Compound, System, Functional, ¹⁷O principal hyperfine coupling constant (smallest in magnitude) [MHz], ¹⁷O HFC principal value Aii (second largest in magnitude) [MHz], Principal component of A(¹⁷O) with the largest absolute value [MHz], Core-polarization contribution to the ¹⁷O isotropic hyperfine coupling constant [MHz]
low quartz (silicon(IV) oxide), "Ga_Si-N_O associate, charge 0, spin 1, about C1 symmetry, nucleus: O with 1 Si at 1.59 Å and 1 Ga at 1.77 Å, 2.8 Å from the atom with the most spin", HSE06, -2.58, -3.09, -14.8, 3.15